First-principles data

AlN by mBJ => calculated E_gap 5.34 eV [experiment: band gap 6.0 eV (direct)]
TiAs (Fm-3m) by AM05 => volume per atom 16.8 A^3/atom
C, two-dimensional structure, -1% uniaxial strain in its plane, at right angles to a shortest lattice vector by PW91 (remark: doubtful: the k-mesh, or the interpolation on it, may be too coarse; without LO-TO splitting) => highest Γ-point phonon frequency 1632 cm⁻¹
HgBiO2 (P63/mmc), at 3 GPa by BLYP => density of electronic states g(E) within roughly 0.2 eV on either side of the Fermi level 0.478 states/eV per atom
CuAu-ordered Ga2SbAs (P-4m2), -0.8% biaxial strain in the (100) plane by DFT (PBEsol) => lowest ω_opt(Γ) (< 0 if imaginary) 56.89 cm⁻¹
CdZnTe2 (Pmm2), +1.5% biaxial strain in the (001) plane, other dimensions held by PET-MAD-S 1.6 (machine-learned potential) => strain energy per atom 3.914 meV/atom, mean biaxial stress (tension positive) 1.272 GPa
Ge2As2Te5 (P-3m1), -1% uniaxial strain along [11-20] by rev-vdW-DF2 => a 4.148 angstrom, cell length c 16.71 angstrom, crystal density 6.259 g/cm^3, average nearest-neighbour interatomic distance 2.908 angstrom, shortest Ge–neighbor distance in the first coordination shell 2.946 angstrom, longest Ge bond length in the first coordination shell 2.981 angstrom [experiment: unstrained Ge2As2Te5 (trigonal, P-3m1): a = 4.084, c = 17.01 Å, density 6.3 g/cm³ (X-ray density)]
SnSi4Ge5 (R3m), +2% biaxial strain in the (0001) plane by DFT (PBEsol) => density of electronic states g(E) within roughly 0.2 eV on either side of the Fermi level 0.049 states/eV per atom, strain energy per atom 8.127 meV/atom, mean biaxial stress (tension positive) 2.985 GPa
Gd2Pd9Ge3 (C2/c) by PBE+U => largest local spin magnetic moment μ_spin 6.900 μ_B
KPb2PF2 (P-6m2), at 2 GPa by DFT (PBEsol) => calculated E_gap 0.34 eV
PdIn (Pm-3m), +3% biaxial strain in the (001) plane by DFT (PBE) => crystal density 9.998 g/cm^3, average nearest-neighbour interatomic distance 2.882 angstrom, shortest In–neighbor distance in the first coordination shell 2.882 angstrom, longest In bond length in the first coordination shell 2.882 angstrom, lattice strain Δd/d_0 of the (001) planes -4.107 %
Ga2TeSe (P-6m2), +1.6% uniaxial strain along [1-100], other dimensions held by PBE+D3(BJ) => strain energy per atom 1.526 meV/atom, uniaxial stress σ (positive in tension) 1.211 GPa